crystal	case	method	remark	O 1s XPS binding energy shift (initial-state approximation) referenced to the mean of all O sites in the defect-free film [eV]	O 1s binding energy shift without final-state effects, relative to the same atom in the absence of the defect [eV]
amorphous InGaZnO4	O atom (bonded to 1 In and 3 Zn; 2.46 Å from the defect) at interstitial H (charge -1; as H on metal; nearest metals Zn at 1.6 Å, Ga at 1.7 Å, Zn at 3.0 Å, Zn at 3.2 Å and Ga at 3.3 Å)	DFT-r2SCAN	not checked against measurements; a learned potential made the glass; usually not the lowest form at this charge; without the cell's charged background, about 0.2 eV higher per unit of positive charge; with the core hole its sign may differ	-0.01	-0.33